First-principles data

hydrogen-terminated germanium (100) (2×1, one hydrogen per dimer atom) compared to amorphous SiO₂ with 4.1 OH groups per square nanometer, initial uptake of B2H6 with no inhibitor, precursor at 10 Pa by transition-state theory on ωB97M-V//r2SCAN+rVV10 (no better than guessing on published processes) (remark: r2SCAN+rVV10 missed its lab check on sticking probabilities; first steps on ideal surfaces, not a film's selectivity; one patch of a glass that a learned potential made; the slab has a lower form; this approach missed its lab check on selectivity; uptake on H-terminated Ge is rough) => log10 of the uptake rate on H-terminated Ge over that on SiO2 (400 °C) -3.9, log10 of the uptake rate on H-terminated Ge over that on SiO2 (500 °C) -3.2, log10 of the uptake rate on H-terminated Ge over that on SiO2 (600 °C) -2.8